Computed values

BaAu (Cmcm), (111) surface by r2SCAN → workfunction 2.41 eV
Sn2TaSe2 (P6_3/mmc) by rev-vdW-DF2 → E_exfol 57.5 meV/Å²
(0001) Ho6IrO12 surface (R-3) by r2SCAN → surface energy σ 0.96 J/m²
BaPr2Cu2 (Cmmm) by r2SCAN+rVV10 (remark: 4f moments left out; the magnetic order is undecided) → net magnetic moment μ 0.05 μ_B/atom
Li3Ba2NbN4 (C2/c) by HSE06 → total (electronic + ionic) dielectric constant 19.4
SbTeI (Pnma), (100) surface by r2SCAN+D4 → surface energy σ 0.18 J/m²
Mo3O3N (P6_3/m), gap: HSE06 by Meep, on r2SCAN → mask's best-focus shift between two pitches 9.7 nm, dense L/S contrast of the mask 99.9 %
ScGaO3 (I-4m2) by DD-RSH-CAM with spin-orbit coupling → computed smallest vertical gap relative to the band gap Eg, both from DD-RSH-CAM 0.09 eV
BS (C2/m), temperature: 300 by r2SCAN+rVV10 → relative weight of four-phonon processes in the scattering of heat-conducting phonons at room temperature (r2SCAN Boltzmann transport) 1.7 %, phonon mean-free-path at a normalised accumulated thermal conductivity of 0.5 at room temperature (Peierls–Boltzmann equation, r²SCAN) 221.6 nm
Cu3Mg2SbO6 (R-3c) by HSE06 → computed band gap 2.53 eV
(010) Li2Cd3GeTe3Se2S surface (Cm) by r2SCAN+rVV10 → ionization potential 5.77 eV
ZnBe2V2O8 (P-3), (01-11) surface by r2SCAN → surface energy σ 0.50 J/m²
Cd3V2O8 (P2_1/c) by r2SCAN → atomic volume 14.4 Å³ per atom
SrPbDyTaO6 (P21/c), temperature: 300 by HSE06 → lattice thermal conductivity along the most conductive direction at room temperature from the Boltzmann transport equation with HSE06 1.51 W/(m K), isotropic average of κl at room temperature in the absence of isotopic disorder (HSE06 Boltzmann transport calculation) 1.39 W/(m K), HSE06-BTE ratio of four-phonon to total scattering for heat-conducting modes at room temperature 10.6 %, HSE06 BTE mean free path Λ50 at 50% thermal conductivity accumulation at room temperature 14.6 nm, κph(300 K) along a from HSE06 Boltzmann transport calculations 1.36 W/(m K), κph,b (300 K, HSE06 BTE) 1.36 W/(m K)
CoNiPt (Imm2) by r2SCAN → net magnetic moment μ 1.03 μ_B/atom
K2Ni2O3 (P21/c) by r2SCAN+U → computed band gap 2.09 eV